1. MgAl3 (Pm-3m): HISS+SOC computed E_gap 0.00 eV
2. Nb2VAl3 (C2/m): DFT (r2SCAN) formation energy per atom -0.33 eV atom⁻¹
3. Nb3Cu2 (I4/mmm): DFT (PBEsol) volume per atom 15.3 A^3/atom
4. NaInS2 (R-3m): DFT (r2SCAN) lattice constant a 3.820 Å, c lattice constant 19.86 Å, ρ_calc 4.009 g/cm3, ⟨d_NN⟩ 2.704 Å; vs expt.: a = 3.803, c = 19.89 Å (α-NaFeO2 type, X-ray diffraction)